Computed values

Calculations on rhombohedral Pb3SnGe4Te8 (R3m) with r2SCAN+rVV10 yield an atomic volume of 30.2 Å³/atom. Calculations on rhombohedral Mg15Ni14O32 (R32) with r2SCAN+U yield an atomic volume of 9.4 Å³/atom.